First-principles data

AgBiO2 (P21/m) | DD-RSH-CAM with spin-orbit coupling | calculated band gap: 2.81 eV
Al8Fe3 (C2/c) | r2SCAN+DMFT at 600 K with a fixed double counting, paramagnetic, with an assumed rate for phonons (remark: with mostly assumed scattering) | electrical resistivity at 600 K from dynamical mean-field theory: 126 μΩ·cm | paramagnetic-state thermoelectric power at 600 K from dynamical mean-field theory: 8 μV K⁻¹